DFT results

At the PBEsol level, BaSrCa2P2O (I4mm, #107) (-1% strain applied along the [001] axis) (remark: without LO-TO splitting) shows a highest-frequency Γ mode without LO–TO splitting of 381 1/cm.
According to PBEsol, Sc2NbB6 (P6/mmm, #191) (remark: without LO-TO splitting) has a highest-frequency Γ mode without LO–TO splitting of 837 1/cm.
According to r2SCAN, TiAl3 (Pmmm, #47) (remark: without LO-TO splitting) has a highest-frequency Γ mode without LO–TO splitting of 344 1/cm.
According to HSE06+D3(BJ), InGaS3 (Cmc2_1, #36) (-3% strain along the [100] axis, no transverse cell relaxation) (remark: without LO-TO splitting) has a highest-frequency Γ mode without LO–TO splitting of 414 1/cm.
At the PBEsol level, VRuPtPd (Pmmm) (on the lattice of TaRuPtPd) (remark: without LO-TO splitting) shows a highest-frequency Γ mode without LO–TO splitting of 197 1/cm.
According to LDA, SnCl2 (C2/m, #12) (under biaxial strain of +1.2% in the (100) plane) (remark: without LO-TO splitting) has a highest-frequency Γ mode without LO–TO splitting of 237 1/cm.
According to HSE06, LaMo2Ga2C (P4/mmm, #123) (at the lattice parameters of LaMo2Si2C) (remark: without LO-TO splitting) has a highest-frequency Γ mode without LO–TO splitting of 589 1/cm.
At the r2SCAN level, RbTaAs2 (I-42d) (remark: without LO-TO splitting) shows a highest-frequency Γ mode without LO–TO splitting of 308 1/cm.
According to PBEsol, GaNbF6 (Fm-3m, #225) (remark: without LO-TO splitting) has a highest-frequency Γ mode without LO–TO splitting of 659 1/cm.
At the PET-OMat-S (machine-learned potential) level, Ru2CuPtO8 (Immm) (-0.5% biaxial strain in the (100) plane) (remark: without LO-TO splitting) shows a highest-frequency Γ mode without LO–TO splitting of 711 1/cm.
At the PBEsol level, Hg3CdSe2Te2 (R3m, #160) (remark: without LO-TO splitting) shows a highest-frequency Γ mode without LO–TO splitting of 166 1/cm.
According to r2SCAN, InCu (P6_3/mmc, #194) (P = 5 GPa) (remark: without LO-TO splitting) has a highest-frequency Γ mode without LO–TO splitting of 271 1/cm.